## Y2Se3 (010) [C2/c], 18.0 Å film
PBEsol results
calculated band gap Eg: 1.4 eV